DFT results

α-Al₂O₃, complex formed by nitrogen substituting for oxygen and magnesium substituting for aluminum, charge +3, spin 1/2, about C1 symmetry by DD-PBE0 on HSE06 geometries -> net spin on all the Al atoms 0.03 electrons, net spin on all the Mg atoms 0.01 electrons, net spin on all the N atoms 0.67 electrons, net spin on all the O atoms 0.30 electrons
wurtzite AlN (P6₃mc), molybdenum substituting for aluminum, charge +1, spin 1, about C3v symmetry by DD-PBE0 on HSE06 geometries -> net spin on all the Al atoms 0.12 electrons, net spin on all the Mo atoms 1.56 electrons, net spin on all the N atoms 0.32 electrons